Simulation summary

- bare RuAl(110) surface, surface Ru atom (bonded to 6 Al and 4 Ru, and to B and Cl of the adsorbate; 0.1 Å above the adsorbate-free surface's top heavy atom; one of 2 alike) beside reacted BCl3 (split into BCl2 (on Ru) and Cl (on Al and Ru)), areal coverage of 1.00 per square nanometer: r2SCAN ΔSCF on r2SCAN+rVV10 geometries (remark: its lab check passed, but had no case like this; its calibration, in a metal, may not carry over; other products may be lower) core-level Ru 3d5/2 binding energy (from the Fermi level, calibrated to one measured line) 278.93 eV
- bare (0001)-oriented ruthenium surface, surface Ru atom (bonded to 9 Ru, and to O of the adsorbate; level with the adsorbate-free surface's top heavy atom) beside reacted SOCl2 (split into OS (on Ru) and 2 × Cl (on Ru)), areal coverage of 0.99 per square nanometer: PBEsol ΔSCF on r2SCAN+rVV10 geometries (remark: other products may be lower) core-level Ru 3d5/2 binding energy (from the Fermi level, calibrated to one measured line) 279.94 eV, core-level Ru 3d5/2 binding-energy shift (relative to the substrate's own line) -0.05 eV